DFT results

formula, space group, case, theory, remark, heat of formation [eV/atom]
AgGaOSe, "R3m, no. 160", -, MACE-MPA-0 (machine-learned potential), -, -0.5
Pb4Ge5C, "R3m, no. 160", -, PBE, doubtful: it includes the strain energy of another functional's geometry, 0.6
TaMo2, "I4/mmm, no. 139", -, r2SCAN, -, -0.2
Ta2NbN3, "P-6m2, no. 187", -, PBEsol, doubtful: it includes the strain energy of another functional's geometry, -1.6
YCr4Ge2, P42/mnm, -, PBE, -, -0.1
SnSSe, -, freestanding sheet, PBE, -, -0.3
CaPbF4, "P4/nmm, no. 129", -, LDA, doubtful: it includes the strain energy of another functional's geometry, -3.2
B3P2As, "Cm, no. 8", -, r2SCAN, -, -0.3
Pt4GeSi, "Pmmn, no. 59", -, PBE, -, -0.3
TiZrBi2Br2, -, sheet, PBEsol, -, -0.6
Al5InN6, "P2/m, no. 10", -, PET-MAD-S 1.6 (machine-learned potential), -, -1.1
SnGeSe2, "R-3m, no. 166", -, PBEsol, doubtful: it includes the strain energy of another functional's geometry, -0.4
NbWCr2N2, "P4/nmm, no. 129", P4/nmm order with 0% unlike pairs, PBEsol, doubtful: it includes the strain energy of another functional's geometry, -0.6
SnSiO4, "P-421m, no. 113", -, PBEsol, -, -2.2
Li2RhGaO4, "P-3m1, no. 164", -, PBEsol, -, -1.5
TaWSe4, "P-6m2, no. 187", -, vdW-DF-cx, -, -0.7